Compound; Symmetry; Functional; Result
Ga2Au3Y; C2/m; r2SCAN meta-GGA; "occupation n_4d per Y atom 2.0; occupied Y 4d band centre relative to EF -2.64 eV; occupation n_5d per Au atom 9.6; occupied Au 5d band centre relative to EF -5.14 eV; occupation n_4s per Ga atom 1.3; occupied Ga 4s band centre relative to EF -6.96 eV"
Ba6RhP2Cl3; C2/m; r2SCAN+rVV10; "occupation n_3p per Cl atom 5.8; occupied Cl 3p band centre relative to the VBM -4.58 eV"
AlMn8Nb2Ta; P3m1; r2SCAN meta-GGA; "occupation n_5d per Ta atom 4.1; occupied Ta 5d band centre relative to EF -2.20 eV; occupation n_4d per Nb atom 4.5; occupied Nb 4d band centre relative to EF -2.19 eV; occupation n_3d per Mn atom 5.7; occupied Mn 3d band centre relative to EF -2.78 eV"
Rh3NiSc4; P4/mmm; r2SCAN meta-GGA; "occupation n_3d per Sc atom 1.8; occupied Sc 3d band centre relative to EF -2.59 eV; occupation n_3d per Ni atom 8.9; occupied Ni 3d band centre relative to EF -2.15 eV; occupation n_4d per Rh atom 8.4; occupied Rh 4d band centre relative to EF -2.94 eV"
CrEuGeO5; Pbam; r2SCAN+U; "occupation n_4s per Ge atom 0.6; occupied Ge 4s band centre relative to the VBM -8.39 eV; occupation n_4p per Ge atom 1.0; occupied Ge 4p band centre relative to the VBM -5.40 eV; occupation n_2p per O atom 4.9; occupied O 2p band centre relative to the VBM -3.49 eV"
Sn4Co4Ca3; I-43m; r2SCAN meta-GGA; "occupation n_3d per Co atom 8.0; occupied Co 3d band centre relative to EF -1.71 eV; occupation n_5s per Sn atom 1.6; occupied Sn 5s band centre relative to EF -7.71 eV; occupation n_5p per Sn atom 3.4; occupied Sn 5p band centre relative to EF -2.64 eV"
Hf8Ni3Ag; P4/mmm; r2SCAN meta-GGA; "occupation n_5d per Hf atom 3.1; occupied Hf 5d band centre relative to EF -1.86 eV; occupation n_3d per Ni atom 8.8; occupied Ni 3d band centre relative to EF -2.27 eV; occupation n_4d per Ag atom 9.7; occupied Ag 4d band centre relative to EF -5.41 eV"
Au5Zn2Al2; C2/m; r2SCAN meta-GGA; "occupation n_5d per Au atom 9.7; occupied Au 5d band centre relative to EF -5.27 eV; occupation n_3d per Zn atom 10; occupied Zn 3d band centre relative to EF -7.96 eV; occupation n_3p per Al atom 2.7; occupied Al 3p band centre relative to EF -4.65 eV"
ZnAuPdMn; I-4m2; r2SCAN meta-GGA; "occupation n_3d per Mn atom 5.5; occupied Mn 3d band centre relative to EF -3.34 eV; occupation n_4d per Pd atom 9.5; occupied Pd 4d band centre relative to EF -3.37 eV; occupation n_5d per Au atom 9.7; occupied Au 5d band centre relative to EF -5.39 eV"
In3Rh2Ti2Zr; Amm2; r2SCAN meta-GGA; "occupation n_5s per In atom 1.1; occupied In 5s band centre relative to EF -6.22 eV; occupation n_5p per In atom 2.3; occupied In 5p band centre relative to EF -3.13 eV"
ZrTlRb2OF5; I4mm; r2SCAN meta-GGA; "occupation n_4d per Zr atom 1.7; occupied Zr 4d band centre relative to the VBM -3.87 eV; occupation n_2p per O atom 4.9; occupied O 2p band centre relative to the VBM -1.33 eV; occupation n_2p per F atom 5.6; occupied F 2p band centre relative to the VBM -4.00 eV"
Ni4AgIn; F-43m; r2SCAN meta-GGA; "occupation n_3d per Ni atom 8.9; occupied Ni 3d band centre relative to EF -1.79 eV; occupation n_4d per Ag atom 9.8; occupied Ag 4d band centre relative to EF -5.16 eV; occupation n_5s per In atom 1.2; occupied In 5s band centre relative to EF -6.98 eV"
2H-molybdenum disulfide; P63/mmc; r2SCAN+rVV10; "occupation n_4d per Mo atom 5.1; occupied Mo 4d band centre relative to the VBM -3.69 eV; occupation n_3p per S atom 4.3; occupied S 3p band centre relative to the VBM -3.93 eV"
C2H6N3O4PS; Cc; r2SCAN+rVV10; "occupation n_2p per O atom 5.0; occupied O 2p band centre relative to the VBM -3.20 eV; occupation n_2p per N atom 3.6; occupied N 2p band centre relative to the VBM -5.31 eV; occupation n_3p per S atom 3.8; occupied S 3p band centre relative to the VBM -3.50 eV"
Nb2ZrSb; Cmcm; r2SCAN meta-GGA; "occupation n_5p per Sb atom 3.5; occupied Sb 5p band centre relative to EF -3.95 eV"
Al2Pd8Ge; C2/m; r2SCAN meta-GGA; "occupation n_4d per Pd atom 9.4; occupied Pd 4d band centre relative to EF -2.97 eV; occupation n_3p per Al atom 1.9; occupied Al 3p band centre relative to EF -3.86 eV; occupation n_4s per Ge atom 1.4; occupied Ge 4s band centre relative to EF -9.38 eV"
Na2CrCO7P; P21/m; r2SCAN+U; "occupation n_3d per Cr atom 4.1; occupied Cr 3d band centre relative to the VBM -1.88 eV; occupation n_2p per C atom 1.4; occupied C 2p band centre relative to the VBM -6.10 eV; occupation n_3p per P atom 1.1; occupied P 3p band centre relative to the VBM -5.58 eV"
Bi4YLa2Ca; P2/m; r2SCAN+rVV10; "occupation n_6p per Bi atom 4.0; occupied Bi 6p band centre relative to EF -1.31 eV"
Cu2SrP2; P4/nmm; r2SCAN meta-GGA; "occupation n_3d per Cu atom 9.7; occupied Cu 3d band centre relative to EF -3.31 eV; occupation n_3p per P atom 4.2; occupied P 3p band centre relative to EF -3.51 eV"
C5H4N2O5Pb; P21/c; r2SCAN+rVV10; "occupation n_6s per Pb atom 1.9; occupied Pb 6s band centre relative to the VBM -4.97 eV; occupation n_6p per Pb atom 0.9; occupied Pb 6p band centre relative to the VBM -3.48 eV; occupation n_2p per C atom 2.3; occupied C 2p band centre relative to the VBM -5.67 eV"
ordered Hf0.75Zr0.25Pt3; P4/mmm; r2SCAN meta-GGA; "occupation n_5d per Hf atom 2.9; occupied Hf 5d band centre relative to EF -4.77 eV; occupation n_4d per Zr atom 2.9; occupied Zr 4d band centre relative to EF -4.65 eV; occupation n_5d per Pt atom 8.9; occupied Pt 5d band centre relative to EF -4.47 eV"
AuAg3Sr6; P21/m; r2SCAN meta-GGA; "occupation n_4d per Ag atom 9.9; occupied Ag 4d band centre relative to EF -5.05 eV; occupation n_5d per Au atom 9.9; occupied Au 5d band centre relative to EF -4.66 eV"
Ni4PtAl; C2/m; r2SCAN meta-GGA; "occupation n_3d per Ni atom 8.8; occupied Ni 3d band centre relative to EF -2.04 eV; occupation n_5d per Pt atom 9.0; occupied Pt 5d band centre relative to EF -4.21 eV; occupation n_3p per Al atom 2.5; occupied Al 3p band centre relative to EF -4.56 eV"
NaTl2YF6; C2/m; r2SCAN meta-GGA; "occupation n_6s per Tl atom 1.9; occupied Tl 6s band centre relative to the VBM -1.76 eV; occupation n_6p per Tl atom 0.4; occupied Tl 6p band centre relative to the VBM -2.40 eV; occupation n_4d per Y atom 1.0; occupied Y 4d band centre relative to the VBM -2.91 eV"
Ga2Na2As3; P21/c; r2SCAN meta-GGA; "occupation n_4s per Ga atom 1.1; occupied Ga 4s band centre relative to the VBM -6.36 eV; occupation n_4p per Ga atom 1.9; occupation n_4s per As atom 1.6; occupied As 4s band centre relative to the VBM -9.99 eV; occupation n_4p per As atom 3.9"
SnUIn2Te4; P2/m; r2SCAN+rVV10; "occupation n_5s per In atom 1.8; occupied In 5s band centre relative to EF -3.67 eV; occupation n_5p per In atom 1.3; occupation n_6d per U atom 2.3; occupation n_5f per U atom 3.0; occupied U 5f band centre relative to EF -0.67 eV"
Ti13Co8Al9; R3m; r2SCAN meta-GGA; "occupation n_3d per Ti atom 2.9; occupied Ti 3d band centre relative to EF -1.94 eV; occupation n_3d per Co atom 7.9; occupied Co 3d band centre relative to EF -2.21 eV; occupation n_3p per Al atom 2.6; occupied Al 3p band centre relative to EF -3.13 eV"
Fe14CoGa; Cmmm; r2SCAN meta-GGA; "occupation n_4p per Ga atom 2.9; occupied Ga 4p band centre relative to EF -4.01 eV"
NbPt8Zn2; C2/m; r2SCAN meta-GGA; "occupation n_4d per Nb atom 4.0; occupied Nb 4d band centre relative to EF -3.59 eV; occupation n_5d per Pt atom 9.0; occupied Pt 5d band centre relative to EF -3.45 eV; occupation n_3d per Zn atom 10; occupied Zn 3d band centre relative to EF -7.28 eV"
Pd2Ni6LaCaB2; P6/mmm; r2SCAN meta-GGA; "occupation n_5d per La atom 2.4; occupied La 5d band centre relative to EF -3.60 eV; occupation n_4f per La atom 0.3; occupied La 4f band centre relative to EF -2.41 eV; occupation n_3d per Ni atom 8.8; occupied Ni 3d band centre relative to EF -2.10 eV"
Ga5O8H; P63mc; r2SCAN meta-GGA; "occupation n_1s per H atom 0.3; occupied H 1s band centre relative to the VBM -6.81 eV"
CrPdO2; R-3m; r2SCAN+U; "occupation n_4d per Pd atom 8.9; occupied Pd 4d band centre relative to EF -2.43 eV; occupation n_3d per Cr atom 4.1; occupied Cr 3d band centre relative to EF -3.30 eV; occupation n_2p per O atom 5.0; occupied O 2p band centre relative to EF -5.18 eV"